Ru2NbMo [#139] was studied in r²SCAN, where its density of states N(E) averaged over approximately E_F ± 0.2 eV equals 1.158 states/eV per atom and its mean magnitude of the group velocity on the Fermi surface equals 4.534 10⁵ m/s.